DFT results

compound, symmetry, case, functional, result
natrite (sodium carbonate), -, "uniaxial [001] strain of +3%, laterally clamped", PBE+D3, "harmonic average of the effective mass of holes over crystal directions 2.886 m₀; strain-induced change in total energy 2.110 meV atom⁻¹; σ (uniaxial, tension positive) 1.887 GPa"
SnSi5Ge6, Cm, -, DFT (PBE), enthalpy of formation 0.05 eV/atom